DFT results

1. Sc6SnSe5 (C2/m, no. 12), neutral Sn-on-Se antisite defect (site 1 of 3), 36-site supercell: r²SCAN+D3(BJ) density of states within about 0.4 eV of the Fermi energy 0.472 states/eV per atom
2. TaMoRu3Pt3 (P-6m2): r²SCAN density of states within about 0.4 eV of the Fermi energy 0.584 states/eV per atom